AuSrP (No. 119) | PET-OMat-S (machine-learned potential) | ΔHf: -0.85 eV/atom
ZnIrCrTi (No. 216), -1% uniaxial deformation along [001] | DFT-PBEsol | magnetic moment: 0.73 μ_B/atom
TaCsI6 (No. 12) | DFT-HSE06 | mean radius of the first coordination shell around the iodine site: 2.746 Å
Rb2TeCl4Br2 (I4/mmm) | DD-RSH-CAM | computed direct band gap: 4.486 eV
K2NiCoH6 (P-3m1) | DFT-PBEsol | lowest ω_opt(Γ) (< 0 if imaginary): 66.33 cm-1
Li3SbO4 (No. 139) | DFT-r2SCAN | average electron effective mass: 0.63 m0
Hg2Cd3S3Te2 (No. 119) | PBEsol+D3 | mean atomic volume: 28.1 A^3/atom
Ru2CeSb2 (No. 139) | PET-OMat-S (machine-learned potential) | Hill shear modulus: 43.50 GPa | aggregate Young's modulus Y (VRH): 113.9 GPa | single-crystal elastic constant C11: 147.9 GPa | single-crystal elastic constant C12: 86.10 GPa | single-crystal elastic constant C13: 66.28 GPa | single-crystal elastic constant C33: 163.9 GPa
In2Co (No. 225) | DFT-HSE06 (remark: doubtful: a missing or small moment may come from starting with too little spin, or none) | bulk modulus B0: 96 GPa
AlGa2PAs2 (No. 156) | DFT-r2SCAN | ΔHf: -0.54 eV/atom
LiMgSrSi2 (No. 131) | DFT-HSE06 | computed band gap: 0.00 eV
Ni5Mn4 (No. 139), biaxial ε∥ = +1.5%, (001) plane | DFT-PBEsol (remark: not the ground state) | computed band gap: 0.00 eV